Simulation summary

We ran r2SCAN on interstitial C solute at the asymmetric 52.2° Σ75 (3 -4 0)/(2 -11 10) boundary in fcc Rh (stability rank 3 (of 141 sites, from the most stable down) by ML interatomic potential, 0.92 solute atoms per nm² of area) and found that its shortest C-Rh distance is 1.96 Å, its Bader charge of the C solute is -0.51 e and its Voronoi volume of the C solute is 9.8 Å³.